GaInZn, (001)-oriented film, about 12 Å thick, orientation given in the ordered crystal's axes, with aluminum in place of the outermost gallium by PBEsol (remark: doubtful) → electron work function 3.85 eV
C4NbSiTi2(11-20) slab in P3m1, slab thickness = 8.1 Å by r²SCAN+SOC → electron work function 3.49 eV
MgAgCu2 in I4/mmm, (100) surface, 5.8 Å film by r²SCAN+SOC (remark: doubtful: the k-mesh, or the interpolation on it, may be too coarse) → electron work function 4.09 eV
Cu3RuY4(110) slab in P4/mmm, slab thickness = 9.6 Å by BEEF-vdW → electron work function 3.52 eV
InMgRh2(110) slab in Fm-3m, slab thickness = 6.6 Å by vdW-DF3-opt1 → electron work function 4.69 eV
AuSbSn3(001) slab in P2_1/c, slab thickness = 17.8 Å by BEEF-vdW → electron work function 4.29 eV
Mo2N3Ta(10-10) slab in P-31m, slab thickness = 4.3 Å by PBEsol → electron work function 4.04 eV
AuBi in Fm-3m, (110) surface, 14.4 Å film by v2-sregTM → electron work function 4.43 eV
SrPd2ZnAl in I-4m2, (100) surface, 6.3 Å film by PBEsol → electron work function 3.76 eV
Cr2V3(001) slab in I4/mmm, slab thickness = 21.8 Å by optB86b-vdW → electron work function 4.16 eV
GeHfRu2(110) slab in Fm-3m, slab thickness = 6.6 Å by r²SCAN+SOC → electron work function 4.25 eV
Ag3W5(100) slab in Immm, slab thickness = 8.3 Å by LDA → electron work function 4.50 eV
Ni2SiSr(100) slab in Pmmn, slab thickness = 6.0 Å by HSE06 → electron work function 3.25 eV
AlGa2Rh4Y(10-10) slab in R-3m, slab thickness = 3.7 Å by r2SCAN → electron work function 4.01 eV
PPd4(110) slab in I4_1/a, slab thickness = 5.4 Å by r2SCAN → electron work function 4.61 eV
Cu3Zr4(110) slab in I4/mmm, slab thickness = 11.4 Å by r2SCAN → electron work function 3.94 eV